[DFT (r2SCAN)] InGa3Te2Se2 (space group Cm), sheet, 2 layers (remark: doubtful): E_vac − E_CBM = 4.64 eV
[DFT-PBEsol] FrSeO2F (space group P21/m), (010) surface, 16.5 Å film (remark: doubtful: the cell isn't fully relaxed): E_vac − E_CBM = 3.31 eV
[hybrid DFT (HSE06)] TlMgCsCl₆ (11-20) (space group P312), d_slab = 13.3 Å: E_vac − E_CBM = 4.84 eV
[DFT-PBEsol] Fr2MgF4 (space group I4/mmm), (100) surface, 4.2 Å film: E_vac − E_CBM = 1.22 eV
[r2SCAN+D3(BJ)] HfS2 (space group R-3m), sheet, 2 layers: E_vac − E_CBM = 5.18 eV
[MVS] CsTlO2 (space group R-3m), (11-20) surface, 3.5 Å film: E_vac − E_CBM = 1.78 eV
[DFT (LDA)] InGa2BAs4 (space group Cm), (010) surface, 7.8 Å film: E_vac − E_CBM = 4.26 eV
[DFT-PBEsol] ferberite (WFeO₄) (space group P2/c), (001) surface, d_slab = 9.8 Å (remark: doubtful: this method may have relaxed the cell to another structure than the given one): E_vac − E_CBM = 5.91 eV
[DFT-PBEsol] PtY₂Te (11-20) (space group R3m), d_slab = 6.2 Å: E_vac − E_CBM = 3.40 eV
[hybrid DFT (HSE06)] Rb2ReBr6 (space group Fm-3m), (111) surface, 12.1 Å film (remark: not the ground state): E_vac − E_CBM = 3.69 eV
[HISS] BiLuO₄ (001) (space group P2/c), d_slab = 10.8 Å: E_vac − E_CBM = 6.02 eV
[optB86b-vdW] wolframite-type NbInO₄ (001), d_slab = 10.3 Å: E_vac − E_CBM = 4.21 eV
[hybrid DFT (HSE06)] K2ThAu2Te4 (space group C2/m), (010) surface, 9.1 Å film: E_vac − E_CBM = 3.16 eV
[DFT-PBEsol] Ca₂NH (110) (space group Fd-3m), d_slab = 8.8 Å: E_vac − E_CBM = 1.40 eV
[HSEsol] PtVSe₄, isolated sheet (remark: doubtful): E_vac − E_CBM = 4.47 eV
[HSE06+D3] Zr₄S₇Se (space group Cm), isolated sheet, 2-layer slab: E_vac − E_CBM = 5.12 eV